compound  space group  system  theory  remark  formation enthalpy [eV per atom]  experimental value
Li2SrO2  P-3m1  -  MACE-MPA-0 (machine-learned potential)  -  -2.2  -
tetragonal Sr$_2$GaTaO$_6$  I4/m, no. 87  -  PBEsol  -  -2.9  -
Ba2BO3Br  P321  -  LAK  -  -2.9  -
Mn3Ga  Fm-3m  -  PBEsol  not the ground state  0.0  -
monoclinic C$_4$H$_9$NO$_4$Se  Pc, no. 7  -  r2SCAN+D4  -  -0.6  -
monoclinic CoAgNi$_6$  P2/m, no. 10  -  PBEsol  -  0.2  -
Pb4SSe2Te  Imma  Imma order with 46% unlike pairs  HSE06  -  -0.5  -
rhombohedral Zr$_3$Ti$_3$Ir$_2$  R32, no. 155  -  r²SCAN  -  -0.5  -
tetragonal MoNi$_2$Ga  P4/mmm, no. 123  -  LDA  -  -0.2  -
WRh2  I4/mmm  -  AM05  -  -0.2  -
tetragonal CrZn  P4/mmm, no. 123  -  SevenNet-l3i5 (machine-learned potential)  not the ground state  0.2  -
tetragonal Ag$_6$PNbS$_8$  P$\bar{4}$m2, no. 115  -  LDA  doubtful: it includes the strain energy of another functional's geometry  -0.3  -
CsCl-type RuSi  Pm$\bar{3}$m, no. 221  -  LDA  doubtful: it includes the strain energy of another functional's geometry  -0.7  RuSi (phase not stated): formation enthalpy -67 kJ/mol (298 K)
rhombohedral ZnSc$_2$O  R$\bar{3}$m, no. 166  -  RPA@r2SCAN  -  -1.6  -
tetragonal HgGaTe$_2$  I4/mcm, no. 140  -  PBEsol  -  -0.1  -
cubic TaNi$_2$  Fd$\bar{3}$m, no. 227  -  vdW-DF-cx  doubtful: it includes the strain energy of another functional's geometry  -0.3  -